Crystal; Space group; Case; Functional; Computed band gap [eV]
Cd-Au-Sn compound CdAu2Sn; Pm; on the lattice of MgAu2Sn; PBEsol; 0.00